Calculated properties

Task: estimate the PBEsol on rescaled r2SCAN geometries result for Cl migration by the interstitial mechanism in RhSi in Pnma (at rest Cl takes a site of Si and pushes that atom out) (remark: not checked against measurements; the small cell strains the saddle, raising its energy; one hop wasn't confirmed by a DFT saddle, so a barrier may be higher).
Answer: classical migration barrier in the [010] direction (no zero-point correction) 1.05 eV and diffusion barrier along [010] with r2SCAN zero-point correction 1.03 eV